DFT results

## GaAl3N4 [R-3m], -3% biaxial strain in the (0001) plane
r2SCAN meta-GGA results
volume per atom: 8.1 A^3/atom

## CdZnIn4O8 [R3m], +1.6% biaxial strain in the (0001) plane
HSE06 hybrid DFT results
length of lattice vector a: 6.551 angstrom
cell length c: 15.22 angstrom
crystallographic density Dx: 6.740 g/cc
average nearest-neighbor distance ⟨dNN⟩: 2.124 angstrom
shortest In–X distance (X in the first shell): 2.096 angstrom
maximum first-shell In–neighbour separation r_max: 2.235 angstrom

## CaPtPb2O6 [Cmmm], at 7.5 GPa
r2SCAN meta-GGA results
minimum optical phonon frequency ω_min at the Γ point (imaginary modes negative): 74.09 cm-1

## CaMg2Sb2 [P-3m1], +0.5% uniaxial strain along [11-20]
BLYP results
total energy per atom referenced to zero strain: 0.152 meV/atom
σ_uniaxial (tensile > 0): 0.325 GPa

## TaPt8 [I4/mmm]
DFT (PBEsol) results
remark: without LO-TO splitting
highest optical phonon frequency at Γ: 180 cm-1

## SbI3Br2Cl6 [P-1, #2], at p = 4.5 GPa
r2SCAN+D3(BJ) results
maximum first-shell Br–neighbour separation r_max: 2.484 angstrom
ΔV/V: -21.00 %

## ordered Mg0.5Zn0.5O [R3m, #160], at p = 6 GPa
rigid-ion Morse (force field) results
volume per atom: 11.4 A^3/atom

## orthorhombic PtSi [Pnma], +3% biaxial strain in the (100) plane
DFT (PBEsol) results
length of lattice vector a: 5.443 angstrom
unit cell dimension b: 3.716 angstrom
cell length c: 6.091 angstrom
crystallographic density Dx: 12.04 g/cc
average nearest-neighbor distance ⟨dNN⟩: 2.417 angstrom
shortest Pt–X distance (X in the first shell): 2.417 angstrom
expt.: PtSi (oP8, Pnma): a = 5.93 Å (on the paper's own axes); unstrained PtSi (MnP type, Pnma): density = 12.4 g/cm³